Simulation summary

| crystal | symmetry | case | method | remark | result |
|---|---|---|---|---|---|
| amorphous SiO_x (x = 1.75) in a supercell of composition Si40O70 | - | reaction Si-O + H2O → Si-OH + H-O of one molecule with one Si-O bond, at one 1.63 Å bond picked for a low transition state, with the attacked Si bonded to 4 O, and the leaving O to 2 Si at an angle of 137° to the bond | r2SCAN+rVV10 | this method missed its lab check on reaction energies; the glass is a bond-switching model | reaction energy relative to the gas-phase molecule and the pristine glass (negative = exothermic) -0.39 eV |
| α-quartz SiO2 | P3221, No. 154 | Au substituting for Si, net spin 2 μB at charge +1 and 1 μB at charge 0 | HISS | such barriers missed their lab check, and real ones can be far lower | Marcus hole-capture barrier, q = 0 0.00 eV |
| MoO2Br2/B2H6 thermal ALD process for Mo on Mo(110) | - | doses: 10 Pa for 2 s then 100 Pa for 10 s, with 5 s purges | a mean-field microkinetic model on optB88-vdW//rev-vdW-DF2 (worse than guessing on published processes) | this model missed its lab check; saturation is unsure, as dense layers rebuild the surface; no growth of Mo, with solid B6O favoured; that may be false, as this functional puts deposition too far uphill | net Mo gain per ALD cycle at a substrate temperature of 100 °C 0.00 atoms/nm² |
| monoclinic HfO2(001) on amorphous SiO2 | - | O vacancy (charge +2; 0.2 Å into the monoclinic HfO2 from the interface; nearest its centre are O at 1.3 Å, Si at 1.5 Å and O at 1.7 Å) in a stack | PBEsol on HSE06 geometries | atoms' shifts narrowly missed their lab check; one small model of the interface; includes a wider rearrangement of the stack; atoms move off their sites; the defect has rebonded away from its first site; not converged with the cell's size | defect-induced O 1s BE shift in the initial-state approximation (one atom, 1.3 Å from the defect center) 0.18 eV; defect-induced Si 2p BE shift in the initial-state approximation (one atom, 1.5 Å from the defect center) 0.44 eV; defect-induced O 1s BE shift in the initial-state approximation (one atom, 1.7 Å from the defect center) 1.40 eV; defect-induced O 1s BE shift in the initial-state approximation (one atom, 2.2 Å from the defect center) 0.50 eV; defect-induced Hf 4f BE shift in the initial-state approximation (one atom, 2.2 Å from the defect center) 0.59 eV; defect-induced Hf 4f BE shift in the initial-state approximation (one atom, 2.5 Å from the defect center) 0.72 eV |
| the reaction CCC* → C2* + C* on Si-terminated CoSi2(111) | - | - | harmonic transition-state theory on RPBE//rev-vdW-DF2 | the surface itself rearranges | 200 °C forward rate constant, log10(k/s⁻¹) 3.8; 300 °C forward rate constant, log10(k/s⁻¹) 5.5; 400 °C forward rate constant, log10(k/s⁻¹) 6.6; log10 k_b (s⁻¹ per site, unit coverages) at 300 °C 9.9 |
| a-InZnO (In:Zn = 1:1) | - | In atom (neighbours O at 2.06, 2.10, 2.11, 2.14 and 2.17 Å; nearest metal Zn at 3.03 Å; 2.34 Å from the defect) at an O vacancy (charge +2; the missing O was bonded to 4 In; nearest metals In at 2.3 Å, In at 2.3 Å, In at 2.3 Å, In at 2.5 Å and In at 3.3 Å) | r2SCAN ΔSCF | not checked against measurements; a learned potential made the glass; the structure isn't a minimum in HSE06; includes a lasting rearrangement of the glass; without the cell's charged background, about 0.2 eV higher per unit of positive charge | In 3d core-level binding energy shift relative to the In average in the defect-free film -0.25 eV |
| reaction SiOCH(CH3)2* → CH3CH(CH3)O* + Si* on Si-terminated C54-TiSi2(111) | - | - | rev-vdW-DF2 | - | TS O···Si distance (bond cleavage) 1.79 angstrom; magnitude of the imaginary frequency at the transition state in the rigid-slab approximation 55 cm^-1; total net Bader charge of the adsorbed species in the TS geometry -0.46 e; ZPE difference between transition state and initial state -0.02 eV |
| a-InZnO (In:Zn = 1:3) | - | Zn atom (bonded to 5 O; 3.95 Å from the defect) at an O vacancy (charge +2; the missing O was bonded to 1 In and 3 Zn; nearest metals Zn at 1.9 Å, In at 2.6 Å, Zn at 2.7 Å, Zn at 2.7 Å and Zn at 3.1 Å) | DFT-r2SCAN | not checked against measurements; a learned potential made the glass; without the cell's charged background, about 0.2 eV higher per unit of positive charge; with the core hole its sign may differ | initial-state Zn 1s core-level binding energy shift relative to the Zn average in the defect-free film -0.15 eV; initial-state Zn 1s core-level binding energy shift relative to the same atom in the defect-free structure 0.11 eV |
| the sublimation 1/2 Ga2(tBu)4(CH5N2)2(s) → GaC9H23N2(g) (CH5N2 has SMILES CN[NH-]) | - | molecular crystal, space group P21/c, 4 formula units per primitive cell | rev-vdW-DF2 | this method missed its lab check on differences between like compounds; this functional's sublimation energies depend on the pseudopotentials | ΔE_sub (static, no vibrations) 149.5 kJ/mol; ΔH_subl at 298 K (est., static energy less 2RT) 144.5 kJ/mol |
| bare MgO(100) | - | surface Mg atom (bonded to 5 O, and to O of the adsorbate; 0.1 Å above the adsorbate-free surface's top heavy atom; one of 2 alike) beside intact adsorbed CO2, coverage 0.71 per nm² | r2SCAN ΔSCF on r2SCAN+rVV10 geometries | its calibration, in a metal, may not carry over | Mg 2p3/2 XPS peak position on a binding-energy scale zeroed at the adsorbate-free surface's vacuum level and calibrated with one measured line 53.95 eV |
| formation of the FeF2⁺/F⁻ ion pair in electron collisions with free FeF3 molecules | - | - | PBE0-D3(BJ)//ωB97X-D3(BJ) | not checked against measurements | 0 K thermochemical limit for the reaction 10.97 eV |
| β-Si3N4 | P63/m | Al on Si's site, charge 0, spin 1/2, about Cs symmetry, nucleus: Si with 4 N at 1.69 to 1.76 Å, 3.45 Å from the atom with the most spin, mean of 2 alike | r2SCAN on HSE06 geometries | the isotropic part lacks core polarization | isotropic HFCC of ²⁹Si 5.38 MHz; axial component b of the ²⁹Si hyperfine tensor (A∥ = a + 2b) -0.38 MHz |